Calculated properties

| compound | space group | functional | result |
|---|---|---|---|
| CrSiO3 | C2/c | r²SCAN+U | closest Si–O contact distance 1.60 Å; closest Cr–O contact distance 2.01 Å |
| Nb3Co8Al | P3m1 | r²SCAN | mean Bader atomic volume of niobium 14.2 Å3; mean Bader atomic volume of cobalt 12.6 Å3; mean Bader atomic volume of aluminum 9.7 Å3 |
| Mg3FeSi2O8 | P21/c | HSE | largest absolute integrated magnetization in any Fe atomic sphere 3.49 μ_B |
| Cu2(SeH)Se | C2/m | r²SCAN+rVV10 | interband ε$_2$ at 3 eV 3.5; interband ε$_2$ at 5 eV 5.7 |